DFT results

With r²SCAN, we obtain for epsilon-NiIn [P6/mmm] (remark: not checked against measurements) a share of the Fermi surface area (open sheets) of 99 % and a share of the Fermi surface area (closed electron pockets) of 1 %.

With r²SCAN, we obtain for rocksalt lutetium monosulfide (remark: not checked against measurements) a share of the Fermi surface area (open sheets) of 93 % and a share of the Fermi surface area (closed electron pockets) of 7 %.

Calculations on Mg<sub>2</sub>Ni<sub>3</sub>P [R-3m] with r²SCAN (remark: not checked against measurements) yield a share of the Fermi surface area (open sheets) of 91 % and a share of the Fermi surface area (closed electron pockets) of 9 %.